## MgCo6GaC2 [No. 225]
HSE12s results
DOS within ~0.4 eV of E_F: 0.284 states/eV per atom
spin polarization ratio near the Fermi energy: -29.28 %
largest single-site spin moment (m_max): 1.776 μ_B

## Ca2Rh3NiGa4 [No. 115], neutral Rh antisite on the Ga site (Rh_Ga) (site 3 of 3), 30-atom cell, from the pure elements
r²SCAN+SOC results
remark: doubtful: it includes the strain energy of another functional's geometry
defect formation energy: 1.90 eV

## ScPt2Zn (11-20) [No. 194], 10.6 Å film
MS-B86bl results
DOS within ~0.2 eV of E_F: 0.467 states/eV per atom

## Ca2MgAsSb [No. 36], Na at the Ca position (Na_Ca) (9-fold site), 1 in 12
r2SCAN meta-GGA results
substitution energy E_sub: 1.92 eV

## C11b Cr2Al [No. 139], Au at the Cr position (Au_Cr), 1 in 18
DFT (PBEsol) results
DOS within ~0.4 eV of E_F: 0.723 states/eV per atom

## Ba2BiNbO6 (010) [No. 12], 12.0 Å film
mBEEF results
remark: doubtful: it includes the strain energy of another functional's geometry
surface energy σ: 0.42 J/m²

## NbNi4 (001) [No. 74], 6.1 Å film
DFT-LDA results
DOS within ~0.2 eV of E_F: 1.134 states/eV per atom

## Y6BiSe5 (010) [No. 12], 6.1 Å film
DFT-LDA results
work function: 3.11 eV

## CdPb3SSeTe2 [No. 69]
r2SCAN meta-GGA results
E_f: -0.54 eV/atom

## InGa2AsSb2 [Cm], (010) surface, 8.6 Å film
DFT-LDA results
conduction band minimum below the vacuum level: 3.98 eV

## orthorhombic barium metasilicate, Ge at the Si position (Ge_Si), 1 in 8
HSE06 hybrid DFT results
cell length a: 4.587 Å
b: 5.644 Å
lattice parameter c: 12.60 Å
average of the 4 shortest interatomic distances from the doping site: 1.751 Å
atomic volume change ΔΩ/Ω_0: 0.790 %

## Nb3Ir [Pm-3n], Bi substituting for Ir, 1 in 8
r2SCAN meta-GGA results
DOS within ~0.4 eV of E_F: 0.768 states/eV per atom

## SrPdTe [No. 187]
PET-MAD-S 1.6 (machine-learned potential) results
softest optical mode frequency at q = 0 (negative if unstable): 44.60 cm⁻¹

## Nb2Cr3Al [No. 166], Sn at the Al position (Sn_Al), 1 in 4
r²SCAN+rVV10 results
substitution energy E_sub: 1.10 eV

## TaAu2Cu [P4/mmm], (110) surface, 6.2 Å film
DFT (PBEsol) results
DOS within ~0.2 eV of E_F: 0.567 states/eV per atom

## TiTa2WN4 [P3m1], Pb substituting for Ta (site 1 of 2), 1 in 8
DFT (PBEsol) results
DOS within ~0.4 eV of E_F: 0.313 states/eV per atom

## ZrTa3W8 [No. 156]
r2SCAN meta-GGA results
speed of sound (shear waves, polycrystal): 2.331 km/s
Debye temperature Θ_D from the average sound velocity: 299.5 K

## Fe5CoNi4 (110) [No. 123], 5.2 Å film
r²SCAN+rVV10 results
magnetic moment per atom: 2.02 μ_B/atom

## HfPd2In [P4/mmm]
HSE06 hybrid DFT results
DOS within ~0.4 eV of E_F: 0.365 states/eV per atom

## MnCoO4 (110) [No. 74], 4.0 Å film
DFT (PBEsol) results
work function: 5.89 eV

## L12 MnNi3 [No. 221]
EV93 results
DOS within ~0.4 eV of E_F: 0.959 states/eV per atom
spin polarization ratio near the Fermi energy: 4.63 %
largest single-site spin moment (m_max): 3.268 μ_B
lab value: ordered moment = 3.18 μB (for Mn, ordered alloy, average Mn moment)

## strontium gallate [No. 122], neutral native Sr interstitial (Sr_i), 28-atom cell, from the pure elements
r2SCAN meta-GGA results
defect formation energy: 2.45 eV

## ScBiS2 (010) [No. 15], 5.5 Å film
AM05 results
conduction band minimum below the vacuum level: 4.07 eV

## WMoO4 [No. 187], neutral O-site vacancy (V_O) (next to 3 Mo), under +2% of biaxial strain in the (0001) plane, 24-atom cell
HSEsol results
calculated widest band gap in the vicinity of the Fermi level: 0.311 eV
calculated HOMO-LUMO gap: 0.311 eV